According to r²SCAN, TiNbSi4 [P21/m] has an average distance from the Nb site to its 10 nearest neighbors of 2.692 Å.
According to LDA, NbWSi<sub>4</sub> [C2/m, no. 12] has an average distance from the Nb site to its 10 nearest neighbors of 2.644 Å.